| compound | space group | case | functional | remark | result | experiment |
|---|---|---|---|---|---|---|
| As2S2Se | R3m, no. 160 | (0001)-plane biaxial strain: -0.5% | rev-vdW-DF2 | - | hole mass (harmonic mean over directions) 0.590 m_e; energy relative to the unstrained cell 0.467 meV/atom; mean in-plane stress, positive in tension -0.677 GPa | - |
| Ta7Pd | Pm-3 | - | SevenNet-0 (machine-learned potential) | - | lowest optical phonon at the zone centre (negative if imaginary) 89.44 cm⁻¹ | - |
| Mg3Gd2Co2 | C2/m, no. 12 | - | BEEF-vdW | doubtful: it includes the strain energy of another functional's geometry | energy of formation -0.1 eV per atom | - |
| NiAu3In | I4mm | - | TASK | - | density of states within about 0.2 eV of the Fermi level 0.487 states/eV per atom | - |
| double perovskite Pb2FeMoO6 | - | same cell size and shape as Ba2FeMoO6 | LAK | doubtful | density of states within about 0.2 eV of the Fermi level 0.209 states/eV per atom; spin polarisation near the Fermi level -100 %; largest spin moment on one atom 4.006 μB | - |
| Ti3Pt4 | I4/mmm, no. 139 | - | DFT (PBEsol) | - | volume 16 Å³ per atom | - |
| SrLaAlO4 | I4mm, no. 107 | - | r2SCAN meta-GGA | - | lattice constant a 3.766 Å; lattice constant c 12.51 Å; density 5.943 g/cm³; mean distance to the nearest neighbour 2.089 Å | SrLaAlO4 (tetragonal, I4/mmm): density 5.93 g/cm³ |
| tetradymite-type Bi2Te2Se | - | +1.5% [11-20] uniaxial strain | PBE0 | - | calculated band gap 1.1 eV | unstrained Bi2Te2Se (R-3m): band gap 0.3 eV |
| PtPbH6 | R-3m | - | SCAN | - | calculated band gap 3.2 eV | - |
| Al2Ti2O7 | C2/c, no. 15 | +1.5% [001] uniaxial strain | PET-OMAD-S (machine-learned potential) | - | energy relative to the unstrained cell 0.251 meV/atom; uniaxial stress, positive in tension -0.413 GPa | - |
| RbPuCO5 | P6_3/mmc, no. 194 | - | DFT (PBEsol) | doubtful | hole mass (harmonic mean over directions) 9.291 m_e | - |
| W3GaC2 | P6_3/mmc, no. 194 | P = 8 GPa | DFT (PBEsol) | - | volume 12 Å³ per atom | - |
| Pb6CdS7 | I4/mmm, no. 139 | (001)-plane biaxial strain: +0.5% | PET-OMAD-S (machine-learned potential) | - | energy relative to the unstrained cell 0.517 meV/atom; mean in-plane stress, positive in tension 0.656 GPa | - |
| CeIr2P2 | I4/mmm, no. 139 | - | PET-OMat-S (machine-learned potential) | - | volume 16 Å³ per atom | - |
| TaMoIrRh | Pmmm, no. 47 | same cell size and shape as WMoIrRh | DFT-LDA | - | density of states within about 0.2 eV of the Fermi level 0.755 states/eV per atom | - |
| InTeBr | C2/m, no. 12 | same cell size and shape as RhTeBr | rMS-RPBEl | - | density of states within about 0.2 eV of the Fermi level 0.125 states/eV per atom | - |
| MgCd4Se5 | I-4 | - | PET-OMAD-S (machine-learned potential) | - | volume 28 Å³ per atom | - |
| In5GaP2As4 | P4mm, no. 99 | - | HSE12s | - | density of states within about 0.4 eV of the Fermi level 0.397 states/eV per atom | - |
| Sr6TaSe8 | Fm-3m | - | DFT-LDA | - | energy of formation -1.8 eV per atom | - |
| ordered ZrSe1.2Te0.8 | P-3m1, no. 164 | +1% biaxial strain in (0001), no Poisson relaxation | r2SCAN+rVV10 | - | density of states within about 0.4 eV of the Fermi level 0.237 states/eV per atom; energy relative to the unstrained cell 1.685 meV/atom; mean in-plane stress, positive in tension 1.028 GPa | - |
| Cs2TlAlCl6 | Fm-3m | +0.75% biaxial strain in the (111) plane | HSE06 hybrid DFT | - | volume 32 Å³ per atom | - |
| Y3As2Bi | P-3m1, no. 164 | P-3m1 configuration, 17% heteroatomic pairs | DFT (PBEsol) | - | density of states within about 0.4 eV of the Fermi level 0.189 states/eV per atom; energy relative to the P-3m1 order with 33% unlike pairs 0.157 meV/atom | - |
| ZrNiSi | P-62m, no. 189 | same cell size and shape as ZrRuSi | SG4 | - | density of states within about 0.2 eV of the Fermi level 0.492 states/eV per atom | - |
| Rb2CuPo2 | Ibam | - | DFT (PBEsol) | - | volume 39 Å³ per atom | - |